Simulation summary

Within LDA, the (112̄0) face of rhombohedral Al1 O3 Sc1 in R3c, no. 161 (t_film = 5.1 Å) is found to have an electron affinity of 3.29 eV.

Within LDA, Ge6Si in P1 is found to have a calculated widest gap near the Fermi level of 0.435 eV and a calculated gap between filled and empty levels of 0.435 eV.